amorphous In-Ga-Zn oxide (In:Ga:Zn = 1:3:2), In atom (bonded to 5 O; 3.22 Å from the defect) at interstitial H (charge -1; as H on metal; nearest metals Zn at 1.7 Å, In at 1.8 Å, Ga at 2.8 Å, In at 3.2 Å and Zn at 3.2 Å)
functional: DFT-r2SCAN
remark: such values missed their lab check, which had only other elements; a learned potential made the glass; the structure isn't a minimum in HSE06; usually not the lowest form at this charge
quadrupole coupling C_Q of ¹¹⁵In: 382 MHz
field-gradient asymmetry η: 0.30

amorphous indium-zinc oxide (5:1 In:Zn), In atom (with a share of the trapped electrons; neighbours O at 2.13, 2.23 and 2.39 Å; nearest metal In at 2.99 Å; 3.69 Å from the defect) at interstitial H (charge -1; as a hydroxyl; nearest metals Zn at 2.1 Å, In at 2.5 Å, In at 2.5 Å, In at 2.6 Å and In at 3.2 Å)
functional: DFT-r2SCAN
remark: such values missed their lab check, which had only other elements; a learned potential made the glass; it may ionize in a larger cell; metals trap two of the electrons, and in HSE06 such forms are almost never as stable as charge +1
quadrupole coupling C_Q of ¹¹⁵In: 301 MHz
field-gradient asymmetry η: 0.67

amorphous InGaZnO₄ with a low mass density of 5.24 g cm⁻³, In atom (bonded to 6 O at 2.07 to 2.39 Å), quenched structure 6, no defects
functional: DFT-r2SCAN
remark: such values missed their lab check, which had only other elements; a learned potential made the glass
quadrupole coupling C_Q of ¹¹⁵In: 220 MHz
field-gradient asymmetry η: 0.75

amorphous InGaZnO_x (In/Ga/Zn molar ratio 4/1/1), In atom (bonded to 6 O; 3.72 Å from the defect) at an O vacancy holding one H (charge -1; as H on metal; the missing O was bonded to 2 In, 1 Ga and 1 Zn; nearest metals Zn at 1.8 Å, In at 1.8 Å, Zn at 2.5 Å, In at 2.7 Å and In at 3.5 Å)
functional: LAK on r2SCAN geometries
remark: such values missed their lab check, which had only other elements; a learned potential made the glass; it may ionize in a larger cell; metals trap two of the electrons, and in HSE06 such forms are almost never as stable as charge +1
quadrupole coupling C_Q of ¹¹⁵In: 157 MHz